PBEsol gives Sr3CaPb2Ti2O12 (P-4) (remark: doubtful: the cell and its end members may not have kept one structure) an energy of mixing from Sr2PbTiO6 and Ca2PbTiO6 in the I4/m structure of 2.295 meV/atom.